Computed values

## zinc sulfide (C2/m)
DFT (r2SCAN) results
net spin moment: 0.00 μB/atom

## BeAl4B2O10 (P-1)
DFT (r2SCAN) results
net spin moment: 0.00 μB/atom

## WNiP (Pnma)
DFT (r2SCAN) results
net spin moment: 0.00 μB/atom

## MgAlH5 (C2221)
DFT (r2SCAN) results
net spin moment: 0.00 μB/atom

## BaCu2O2 (I4_1/amd)
r2SCAN+rVV10 results
net spin moment: 0.00 μB/atom

## TaO(AsO4) (P212121)
DFT (r2SCAN) results
net spin moment: 0.00 μB/atom

## LaZrAs (P4/nmm)
DFT-PBE results
net spin moment: 0.14 μB/atom

## ErRhGa (Pnma)
DFT (r2SCAN) results
remark: 4f moments left out
net spin moment: 0.00 μB/atom

## cesium lead fluoride (R3c)
DFT (r2SCAN) results
net spin moment: 0.00 μB/atom

## Ba2Pt2BBr2 (I4/mmm)
DFT (r2SCAN) results
net spin moment: 0.00 μB/atom

## AcGaGe (I4_1md)
DFT (r2SCAN) results
net spin moment: 0.00 μB/atom

## Ta3MnIn2 (P4mm)
DFT (r2SCAN) results
net spin moment: 0.00 μB/atom